Calculated properties

| Crystal | Symmetry | System | Method | Remark | Result |
|---|---|---|---|---|---|
| a free-standing (001) film of 6 cation layers cut from monoclinic (P21/c) HfO2 | - | 2×1 cell, bare, doped with 2 Gd for Hf and 1 O vacancy per 53 Å² cell, dopants in the outermost cation layer | r2SCAN+rVV10 | not checked against measurements; includes a lasting rearrangement of the host | avg. effective CN of Gd 4.55; mean gadolinium bond length ⟨d⟩ 2.248 Å; avg. Gd partial charge (Bader) 2.12 e; Gd–Gd NN distance 4.53 Å; smallest separation between gadolinium and a vacant oxygen site 2.29 Å; bond-vector change averaged over bonds far from the dopants 0.03 Å |
| alpha-quartz silicon(IV) oxide | P3221 | Mg substituting for Si (MgSi), net spin 0 μB at charge 0 and 1 μB at charge -1 | DD-r2SCAN | it has rearranged away from the named sites; a lower electronic state was found; one vibration describes it poorly; such values missed their lab check | Huang–Rhys factor for lattice relaxation after the charge-state change -1 → 0, evaluated in charge state 0 69; effective phonon energy ħΩ in charge state 0, along the 0/-1 configuration coordinate 48 meV; Huang–Rhys factor for lattice relaxation after the charge-state change 0 → -1, evaluated in charge state -1 220; effective phonon energy ħΩ in charge state -1, along the 0/-1 configuration coordinate 28 meV |
| (111) surface of silicon with one H atop every top-layer Si atom | - | etch step (*Si)SiBr3 → *SiBr + SiBr2(g) (SiBr2 leaving), 1.15 nm² cell | r2SCAN+rVV10 | - | r(Si–Br) for the newly formed bond, product 2.26 Å |
| amorphous In-Ga-Zn oxide (In:Ga:Zn = 3:1:2) | - | O atom (bonded to 2 In, 1 Ga and 1 Zn; 3.83 Å from the defect) at an O vacancy holding one H (charge +1; as H on metal; the missing O was bonded to 1 In and 3 Zn; nearest metals Zn at 2.0 Å, In at 2.1 Å, Zn at 2.4 Å, Zn at 2.5 Å and Zn at 3.4 Å) | LAK on r2SCAN geometries | such values missed their lab check; a learned potential made the glass | ¹⁷O quadrupolar coupling constant C_Q 2.83 MHz |
| uncovered amorphous HfO2 surface | - | etch step *HfBr2 + HBr(g) → *HfBr2-Br + H (on 1 O) (HBr splitting its H-Br bond; once the site has reacted with 2 HBr), 1.19 nm² cell | HSE06-D3(BJ)//r2SCAN+rVV10 | not checked against measurements; a barrierless path may exist; a higher saddle may lie on the way; one patch of a glass that a learned potential made; other bonds change too; the product isn't quite the equation's | reverse reaction barrier 1.49 eV |
| reaction Si(CH3)3(OC(CF3)(CHC(CF3)(O)))* → hfac* + Si(CH3)3* on Ir(111) | - | hfac: hexafluoroacetylacetonate | harmonic transition-state theory on rev-vdW-DF2 | this method missed its lab check on barriers | log10 of the rate constant of the forward reaction in s⁻¹ at 200 °C 0.3; log10 of the rate constant of the forward reaction in s⁻¹ at 300 °C 2.5; log10 of the rate constant of the forward reaction in s⁻¹ at 400 °C 4.0; log10 of the backward rate constant in site⁻¹ s⁻¹ at 300 °C and unit coverages 1.9; log₁₀ of the surface reaction probability per collision from the gas phase at 300 °C -0.5 |
| splitting of CCHCHCC* into co-products CHCHC* and C2* on the (321) face of molybdenum | - | - | optB88-vdW//rev-vdW-DF2 | the same calculation in rev-vdW-DF2 missed its lab check | E_TS − E_IS, with the adsorbed reactant as initial state 1.02 eV |
| pair of neutral K and Mn atoms in vacuum | - | lowest electronic state found, spin-unrestricted | scalar-relativistic ωB97M-V | unlike r2SCAN's | excess of α over β electrons at an interatomic distance of 1.2 Å 2; excess of α over β electrons at an interatomic distance of 1.3 Å 2; excess of α over β electrons at an interatomic distance of 1.4 Å 2; excess of α over β electrons at an interatomic distance of 2.8 Å 6; excess of α over β electrons at an interatomic distance of 3 Å 6 |
| first-layer C_Si antisite with one dangling bond and three C nearest neighbors close to the SiO2 interface on the polar surfaces of 4H-SiC (model 4) | - | 0.9 Å into the 4H-SiC from interface 1, the Si face, (0001), of 4H-SiC against SiO2, total charge 0, reaction: C• + HCl → C-Cl + H | LC-ωPBE | one path at one site in one model; not checked against measurements | forward activation energy 1.45 eV; E_a,rev 0.39 eV; reaction energy 1.06 eV |
| Ce-doped o-HfO2 (Pca2₁) at 12.5% cation substitution with clustered dopants | - | stress-free, Hf28Ce4O64 cell, lowest unconstrained path found for polarization reversal in 32 formula units | HSE06 on r2SCAN+rVV10 geometries | not checked against measurements; its saddle is one of uniform reversal | polarization switching barrier 52.0 meV per formula unit |
| cluster of 2 Co atoms on a 4H-SiC(0001) surface whose top-layer Si atoms are each terminated by a single H | - | lowest form found, including any reaction with the surface | DFT (PBEsol) | the same calculation in r2SCAN+rVV10 missed its lab check; it reacts with the surface, and a lower structure may well be missing | energy gain per atom on clustering of isolated adatoms (positive if clustering is favourable) 0.34 eV; excess energy per atom relative to the bulk metal 1.82 eV; energy released per atom on forming the adsorbed cluster from free gas-phase atoms (positive if exothermic) 4.00 eV |
| second intermediate in the aqueous cleavage of the Si-O bond of Si(CH3)(OH)2-OSi(OH)3 (a cluster model of a low-k organosilicate) by HF2⁻ | - | 3 further explicit waters, etchant at 1 mol/L, associative path; at this point: adduct | ωB97M-V/SMD//B3LYP-D4 | - | WBI of the Si–O bond to the leaving group 0.32; charge of the central Si in Knizia's intrinsic atomic orbital scheme 1.84 e; IAO partial charge of the leaving oxygen atom -0.88 e; Wiberg bond order (WBO) of the new silicon–fluorine bond 0.51 |
| bare Ru(0001) surface | - | reaction Hf(NMe2)4 → Hf(NMe2)3* + NMe2* (Hf(NMe2)4 = tetrakis(dimethylamido)hafnium) at a full inhibitor layer of methoxytrimethylsilane (bound by SiMe3(OMe) → SiC4H11O* + ½ H2; 2.5 per nm²), 1.57 nm² cell, gas at 10 Pa | transition-state theory on r2SCAN+rVV10 | not checked against measurements; from a constrained structure, not a true saddle; the inhibitors move aside, over an unknown barrier; the product can fall back, so it assumes a further step that takes 1 s; with estimated vibrations | log10 of the net rate per site in s⁻¹ at 150 °C, ignoring competing reactions -17.5; log10 of the net rate per site in s⁻¹ at 250 °C, ignoring competing reactions -18.0; log10 of the net rate per site in s⁻¹ at 350 °C, ignoring competing reactions -18.3 |
| NaZn4Sb3 | P63/mmc | r2SCAN structure | PBEsol + Boltzmann transport with a constant relaxation time | the same calculation in r2SCAN missed its lab check on Hall coefficients for a constant mean free path; its Fermi surface is small, so slight doping could change this greatly; it has a gap, or nearly one, in some functional, so may be no metal; the mean Hall coefficient's sign depends on the scattering that is assumed; may not be converged; so anisotropic that a polycrystal's value can lie far from the mean | normal Hall coefficient at 295 K (low field along a, negative for n-type conduction) 91.1 ×10⁻¹⁰ m³/C; weak-field ordinary Hall constant at 295 K for a c-axis field (positive if hole-like) -119 ×10⁻¹⁰ m³/C; ordinary Hall coefficient R_0 in the weak-field limit at 295 K, averaged over directions (negative for electron-like carriers) 20.9 ×10⁻¹⁰ m³/C |
| the reaction RhO(acac)* → RhO* + acac* on Rh(211) | - | acac: acetylacetonate | RPBE//rev-vdW-DF2 | - | E_TS − E_IS, with the adsorbed reactant as initial state 0.32 eV |
| low-density a-InGaZnO4 (ρ = 5.53 g/cm³) | - | O atom (bonded to 5 Zn; 3.52 Å from the defect) at an O vacancy (charge 0; the missing O was bonded to 1 In, 2 Ga and 1 Zn; nearest metals Ga at 1.7 Å, Zn at 1.8 Å, In at 2.4 Å, Ga at 2.5 Å and Ga at 3.4 Å) | r2SCAN meta-GGA | not checked against measurements; a learned potential made the glass; with the core hole its sign may differ | initial-state contribution to the O 1s binding energy shift from the average over O atoms in the defect-free film 0.40 eV; ΔE_B(O 1s, initial state) with respect to the same site in the defect-free cell 0.01 eV |
| pre-reaction complex of the gas-phase ligand exchange MoOF4 + AlCl3 → MoOClF3 + AlCl2F | - | singlet | PBE0-D3(BJ)//ωB97X-D3(BJ) | not checked against measurements | ΔH(298 K) relative to separated reactants -52.8 kJ mol⁻¹ |
| [Au(NH3)3(OH)]²⁺(aq) | - | square planar, singlet | B3LYP-D4/C-PCM with no outer waters | - | harmonic wavenumber of the highest-frequency mode 3747 cm-1 |
| clean (001) face of TiSi2 in the C54 structure | - | C atom (bonded to O and W; C-O 1.14 Å, C-W 2.08 Å) of intact adsorbed W(CO)6, coverage 0.64 per nm² | PBEsol ΔSCF on r2SCAN+rVV10 geometries | its lab check passed, but had no case like this; the thin slab distorts; the surface is metastable, as it has a lower form; at best metastable, as a reacted form is lower | C 1s core-electron binding energy (CEBE) from E_F on a scale anchored to one measured line 286.32 eV |
| Ni adatom defect on a suspended 1T-PtSe2 monolayer | - | - | rev-vdW-DF2 | not checked against measurements | neutral-state formation energy with face-centred cubic nickel as the reference phase 1.89 eV |
| alpha-aluminum(III) oxide | - | Ir substituting for Al (IrAl), net spin 2 μB at charge +2 and 1 μB at charge +1 | r2SCAN meta-GGA | - | mass-weighted atomic displacement between the relaxed +2 and +1 charge states 0.95 amu^½ Å; largest atom displacement on changing charge state, +2/+1 0.10 Å |
| a free-standing (100) film of 6 cation layers cut from antipolar orthorhombic (Pbca) ZrO2 | - | indexed on a 10.1 × 5.3 × 5.1 Å cell, with 2 HCl taken up on each face per 27 Å² cell | r2SCAN+rVV10 | not checked against measurements | longitudinal surface stress along the 5.08 Å edge of the surface cell (negative if compressive) -1.65 N/m; surface stress σ_s perpendicular to the 5.08 Å cell vector (negative if compressive) -2.30 N/m; shear surface stress along the 5.08 Å cell edge (absolute value) 0.01 N/m |
| transfer of one hydrogen atom from adsorbed Mo(NH3)Br4 to the Mo/N-terminated β-Mo2N(001) surface to leave adsorbed Mo(NH2)Br4 | - | - | harmonic transition-state theory on r2SCAN+rVV10//rev-vdW-DF2 | the same calculation in rev-vdW-DF2 missed its lab check on barriers; may include the slab's own magnetism | log10 of the rate constant of the forward reaction in s⁻¹ at 200 °C -0.3; log10 of the rate constant of the forward reaction in s⁻¹ at 300 °C 1.8; log10 of the rate constant of the forward reaction in s⁻¹ at 400 °C 3.4; log10 of the backward rate constant in site⁻¹ s⁻¹ at 300 °C and unit coverages -0.7 |
| NH2 adsorbed on bare W(110) | - | coverage 0.88 per nm², intact | RPBE | at best metastable, as a reacted form is lower in r2SCAN+rVV10 | shortest N-W bond length between adsorbate and surface 2.19 Å |